When a Cu interstitial (Cu(i)) in C (space group Fd-3m) (in the lowest-lying minimum on its diffusion path) is calculated with HSE06 (remark: a rival form or path lies close; the same calculation in r2SCAN missed its lab check), the defect relaxation volume for q = 0 is 16.4 Å³.